Calculated properties

1. 4H-SiC, N at the C position, 4H host, defect with charge +1 and trigonal C3v symmetry: HSE06 at r²SCAN's lattice mean distance from N to 4 Si neighbours (for the defect's N) 1.908 Å